Computed values

* (001)-oriented CuBa2P2O8 surface [C2/m], 6.6 Å film: DFT (r2SCAN) (remark: not the ground state) surface energy σ 0.37 J/m²
* Cu2Ag5Co7 [P3m1], Cd-for-Cu substitution (site 2 of 2), 16.7% Cd: DFT-PBEsol density of states N(E) averaged over approximately EF ± 0.4 eV 0.753 states/eV per atom, spin polarisation near the Fermi level -56.63 %, total spin moment ms of the cell 35.11 μ_B, highest spin moment of any atom 1.770 μ_B
* Sc7CoCl12 [R-3], neutral Co-on-Cl antisite (site 1 of 2), 40-atom cell, from the pure elements: DFT (r2SCAN) E_f 6.26 eV
* IrBaGe [P213]: r²SCAN-L (remark: doubtful: it includes the strain energy of another functional's geometry) E_form -0.66 eV per atom
* BaO, film, in (10-10) orientation,, about 8 Å thick: SCAN+rVV10 calculated VBM–CBM gap 1.97 eV
* ScCaRaSbO6 [F-43m]: revTPSS E_form -2.66 eV per atom
* Cu2AgAsS4 [I-42m], neutral H interstitial defect, 40-atom cell, from the pure elements: r²SCAN+D4 E_f 0.92 eV
* Sn2CaO3 [Pnma], two-dimensional (2D) nanosheet, 1 layer: HISS calculated Eg (direct) 3.211 eV